DFT results

Compound & Symmetry & Case & Theory & Remark & Total spin moment m$_s$ of the cell [μ_B] & Largest atomic spin magnetic moment [μ_B] \\
\hline
ordered Ge$_{1.5}$Si$_{1.5}$N$_4$ & Pm & neutral Ge vacancy (VGe) (site 2 of 3), 28-atom cell & PBEsol+D3 & - & 4 & 0.906 \\
SnMoS$_4$ & P-6m2 & neutral Sn interstitial (Sn$_\text{i}$), 24-atom cell & HSE06 & doubtful & 0.500 & 0.109 \\
CdZnSSe & P3m1 & neutral interstitial H (H$_\text{i}$), 36-atom cell & r2SCAN & doubtful: the moment doesn't fit the electron count, so bands are partly filled on this k-mesh & 0.778 & 0.103 \\
Li2TaNbO6 & R3 & W substituting for Nb, 1 in 4 & HSE06 & doubtful & 0.500 & 0.141 \\
ordered Sc$_{0.125}$Al$_{0.875}$N & Cm & Hg substitutional on Al (HgAl) (site 3 of 5), 7.14% Hg & PBE & - & 0.999 & 0.181 \\
CsK$_5$Cl$_6$ & C2/m & Te substitutional on Cl (TeCl) (next to 6 K), 16.7% Te & PBEsol+D3(BJ) & doubtful: the moment doesn't fit the electron count, so bands are partly filled on this k-mesh & 0.600 & 0.271 \\
rhombohedral LaCoO$_3$ & - & Fe substitutional on Co (FeCo), 1 in 8 & HSEsol & - & 5 & 3.888 \\
rock-salt CsCl & Fm-3m & Te substituting for Cl, 1 in 16 & revPBE+D3(BJ) & - & 1 & 0.962 \\